ScHfCu2Ge2 (P3m1) by r²SCAN -> bulk modulus 125 GPa
mercury(II) orthoborate (Hg3(BO3)2) (R-3c) by r2SCAN+rVV10 -> bulk modulus 52 GPa